r²SCAN on r²SCAN+rVV10 geometries run on W(110), with half a layer of O in threefold hollows (2×1), surface W atom (bonded to O and 10 W, and to C of the adsorbate; 1.1 Å below the adsorbate-free surface's top heavy atom; one of 2 alike) beside the adsorbed product of the step InMe3 → InMe2* + Me*, coverage 0.88 per nm² (remark: the product may have lower forms) finished: Bader charge of W (ground state) = 0.60 e, Bader charge of W (with the core hole, counting its charge) = 0.04 e
r²SCAN on r²SCAN+rVV10 geometries run on pristine monoclinic HfO2(-111), W atom (in Cl5W; bonded to 5 Cl, and to O of the surface) of reacted WCl6 (split into Cl5W (on Hf and O) and Cl (on Hf)), adsorbate coverage of 0.76 per nm² (remark: other products may be lower; less sure, as electrons probably drifted into a level that the hole pulls down) finished: Bader charge of W (with the core hole, counting its charge) = 2.25 e, adsorbate's gain of Bader electrons with the core hole (which overstates the charge transfer) = 0.51
DFT-r2SCAN run on 2H-tungsten(IV) selenide (P63/mmc, No. 194), phosphorus–molybdenum defect pair (P_Se–Mo_W), 2H stacking, cell parameters taken from experiment, defect charge -1 finished: Bader charge of W (one atom 4.2 Å from the defect's centre) = 1.07 e
DFT-r2SCAN run on interstitial W in amorphous Ta3N5, charge +2 e, most stable site in each amorphous cell, cell-averaged (remark: a learned potential made the glass; charge or spin leaves the guest in some cells) finished: Bader charge of W = 2.30 e, net spin moment = 0.0 μB
r²SCAN on r²SCAN+rVV10 geometries run on amorphous InGaZnO4 with 6.9 OH per nm², W atom (in a molecule with no bond to the surface; bonded to 6 C) of intact adsorbed W(CO)6, coverage 0.86 per nm² (remark: one small patch, and a learned potential made the glass; the surface is metastable, as it has a lower form) finished: Bader charge of W (ground state) = 1.57 e, Bader charge of W (with the core hole, counting its charge) = 1.32 e, adsorbate's gain of Bader electrons with the core hole (which overstates the charge transfer) = 0.06
DFT-r2SCAN run on W_i in a-C:H with 36 at.% H, charge +2 e, most stable site in each amorphous cell, cell-averaged (remark: the glass is a bond-switching model; an electronic state is unsure) finished: Bader charge of W = 1.54 e, net spin moment = 1 μB